DFT results

HfS [F-43m, no. 216]; hybrid DFT (HSE06) (remark: doubtful: it includes the strain energy of another functional's geometry); relative energy vs. the P-6m2 polymorph: 890.4 meV per atom
LaPdSi [I4<sub>1</sub>md, no. 109], +2.25% axial strain in the [110] direction; DFT (r2SCAN); mean atomic volume: 22.6 A^3/atom
Cs<sub>2</sub>RbInI<sub>4</sub> [P2/m, no. 10]; DFT (PBEsol) (remark: without LO-TO splitting); highest-frequency Γ mode without LO–TO splitting: 81 cm⁻¹
MgCu2-type YNi<sub>2</sub>, calculated on the CmNi2 crystal lattice; DFT (r2SCAN); magnetization M: 0.00 μB per atom
BaAgI5Br [P1]; PET-OMAD-S (machine-learned potential); bulk elastic modulus: 8 GPa
AgBC<sub>4</sub>N<sub>4</sub> [P-43m, no. 215], -3% axial strain in the [001] direction; SevenNet-l3i5 (machine-learned potential); strain energy: 0.481 meV per atom; uniaxial normal stress (compression negative): -0.262 GPa
K2CaCl4 [C2/m]; DFT (PBEsol); theoretical minimum direct band gap: 5.063 eV
Zr<sub>2</sub>PdCu<sub>3</sub>Al<sub>2</sub> [P3m1, no. 156]; DFT (LDA); mean density of states in a window of roughly ±0.2 eV centred on E<sub>F</sub>: 0.419 states/eV per atom